Calculated properties

Compound, Symmetry, System, Functional, Remark, τ_shear [GPa]
Ti2HfSr3O9, P4/mmm, +6.75% shear deformation between [100] and [001], DFT (r2SCAN), -, 7.021
GaInCu2Se4, I-4, +4.5% shear deformation between [001] and [100], DFT (LDA), -, 1.728
Co3Cu, P-6m2, +2.25% shear deformation between [1-100] and [0001], DFT (PBE), doubtful, 1.504
Al2PCl2Br, P2/m, +4.5% shear strain between [001] and [010], PBE+D3(BJ), doubtful: the cell may not be fully relaxed, 0.361
CuMo9Ti2, C2/m, +2.25% shear deformation between [100] and [001], DFT (PBEsol), doubtful, 1.999
NiLa2O4, Fmmm, +2.25% shear deformation between [001] and [110], MACE-MPA-0 (machine-learned potential), -, 1.673
W2TiVO8, Pmmm, +3.6% shear strain between [010] and [001], DFT (PBE), doubtful, 1.894
Bi3Y4Sb, Pm-3m, +3% shear deformation between [110] and [001], DFT (PBE), -, 0.450
Ga3In2AlAs6, Cm, +3.6% shear deformation between [001] and [010], DFT (PBE), -, 1.291
cubic BaTiO3, Pm-3m, +0.75% shear strain between [110] and [001], DFT (PBE), -, 0.893
NiCo2Cu, Pmm2, +1.12% shear deformation between [100] and [001], DFT (PBE), doubtful, 0.788
Ti3HfO8, P-4m2, +2.25% shear deformation between [110] and [001], MACE-MPA-0 (machine-learned potential), -, 0.992
OsSi, Pm-3m, +4.5% shear deformation between [110] and [001], DFT (PBE), -, 4.010
Ti3ZrO8, Cm, +1.5% shear deformation between [001] and [010], DFT (PBE), -, 0.695
AlCuMn2, Pmmm, +1.5% shear deformation between [010] and [100], DFT (PBEsol), doubtful, 1.913
Al4Cu2NiPt, Pmm2, +6.75% shear deformation between [001] and [010], DFT (PBE), doubtful, 1.424
chalcopyrite InCuSe2, I-42d, +1.5% shear deformation between [100] and [001], DFT (PBEsol), doubtful, 0.475
Ge3Si2C, Cm, +3% shear strain between [001] and [010], GFN1-xTB (tight binding), -, 0.711
Ga3In5, Pmmm, +2.25% shear deformation between [001] and [010], DFT (PBEsol), -, 0.037
GaCuAsBr, I2_12_12_1, +1.12% shear deformation between [100] and [010], DFT (PBE), doubtful, 0.373